Simulation summary

When scandium substituting for a single nickel atom 0.7 Å beneath the nickel-terminated (100) surface of delta-Ni₂Si (unit cell with b < a < c, Sc leaves the site during geometry optimization) is calculated with RPBE on rescaled rev-vdW-DF2 geometries (remark: the same calculation in rev-vdW-DF2 missed its lab check on pure metals; run without spin, though it may be magnetic; reference state: a whole plane shifted sideways, so it may depend on the slab's size), the segregation energy (from the like site 3.8 Å deep, negative if this site is favored) is -0.90 eV.

When Pb on Ti's site at the top of the slip by 1/3[-12-10] on (10-10) in titanium (P6₃/mmc) is calculated with PBEsol on r2SCAN geometries (remark: not checked against measurements), the segregation energy (on the site nearest the fault plane, negative if bound) is -0.150 eV and the segregation energy (on the lowest site near the fault, negative if bound) is -0.302 eV.

We ran PBEsol on r2SCAN geometries on Os on Pt's site at the top of the slip by 1/6[11-2] on (111) in platinum (Fm-3m) (remark: not checked against measurements) and found that its segregation energy (on the site nearest the fault plane, negative if bound) is 0.015 eV and its segregation energy (on the lowest site near the fault, negative if bound) is -0.038 eV.